[r2SCAN] RaHfO3 [Pm-3m, no. 221]: G = 108 GPa, tensile modulus = 267 GPa
[r2SCAN] Zn2NiTi3O9 [P-3, no. 147]: G = 71 GPa, tensile modulus = 191 GPa
[r2SCAN+rVV10] Li5Ir4H [P6_3/mmc, no. 194]: G = 68 GPa, tensile modulus = 175 GPa
[PBEsol] Ni3GaGe2 [P6/mmm, no. 191]: G = 71 GPa, tensile modulus = 185 GPa
[r2SCAN+rVV10] CaCo2GeO6 [R-3, no. 148]: G = 78 GPa, tensile modulus = 196 GPa
[r2SCAN] ScTaIr2BiSb [I-4]: G = 67 GPa, tensile modulus = 176 GPa
[r2SCAN] HgTaO3 [P-4n2, no. 118]: G = 74 GPa, tensile modulus = 187 GPa
[PBEsol] Sc2B2N [R-3m, no. 166]: G = 182 GPa, tensile modulus = 419 GPa
[r2SCAN] corundum-type divanadium trioxide [R-3c, no. 167]: G = 92 GPa, tensile modulus = 239 GPa; vs experiment: shear modulus = 80.18 GPa (α-Al2O3 type (trigonal), single crystal, 273 K, Hill average, ultrasonic pulse)
[r2SCAN] Sc17Ti18N36 [C2/m, no. 12]: G = 185 GPa, tensile modulus = 445 GPa
[r2SCAN+rVV10] Tl2ScInS4 [P-3m1, no. 164]: G = 30 GPa, tensile modulus = 77 GPa
[r2SCAN] BiAlS3 [Pnma]: G = 26 GPa, tensile modulus = 65 GPa
[r2SCAN+rVV10] CdSb2Se2S2 [R-3m, no. 166]: G = 22 GPa, tensile modulus = 55 GPa
[r2SCAN] Cs2Co2PtTe6 [P2_1/c, no. 14]: G = 15 GPa, tensile modulus = 40 GPa
[r2SCAN+rVV10] MgIrAs [C2/m]: G = 32 GPa, tensile modulus = 87 GPa
[r2SCAN] Ni2FeO4 [Fd-3m]: G = 60 GPa, tensile modulus = 163 GPa
[PBEsol] Nb2MoSe [P4/nmm, no. 129]: G = 49 GPa, tensile modulus = 124 GPa
[r2SCAN] CuRhTe2 [P-3m1, no. 164]: G = 32 GPa, tensile modulus = 85 GPa
[r2SCAN+D4] AsP [Cmc2_1, no. 36]: G = 20 GPa, tensile modulus = 50 GPa
[r2SCAN+rVV10] RaTiSe3 [P2_1, no. 4], NM calculation: G = 14 GPa, tensile modulus = 37.8 GPa
[r2SCAN+rVV10] ZrIrBi [F-43m, no. 216]: G = 64 GPa, tensile modulus = 169 GPa
[r2SCAN] Li2ZnGeS4 [I-4, no. 82]: G = 22 GPa, tensile modulus = 58 GPa
[r2SCAN] Ba3LaLu2ScO9 [R3]: G = 52 GPa
[r2SCAN] HgZn2S3 [Fdd2, no. 43]: G = 27 GPa, tensile modulus = 72 GPa
[r2SCAN+U+rVV10] vacancy-ordered double perovskite potassium hexachlorotitanate(IV) [Fm-3m, no. 225]: G = 11 GPa, tensile modulus = 27 GPa
[r2SCAN] MnSc4Zr3N8 [R-3m, no. 166]: G = 161 GPa, tensile modulus = 389 GPa
[r2SCAN+U] tetragonal Ba2YCu3O6 [P4/mmm]: G = 47 GPa, tensile modulus = 123 GPa
[PBEsol] V2CoNi [P4/mmm, no. 123]: G = 87 GPa, tensile modulus = 233 GPa
[r2SCAN] La4InO3 [P6_3/mmc, no. 194]: G = 40 GPa, tensile modulus = 104 GPa
[r2SCAN] LiBeSb [P6_3mc, no. 186]: G = 51 GPa, tensile modulus = 118 GPa
[r2SCAN+U] TiVO3 [R3c]: G = 83 GPa, tensile modulus = 217 GPa
[r2SCAN] C15 HfCo2 [Fd-3m]: G = 90 GPa, tensile modulus = 233 GPa